{"formula": "20 um 2H-GaN with 3.7E15/cm3 doping", "xc": "PBEsol", "mixing energy relative to the binary end members [meV per atom]": 0.0}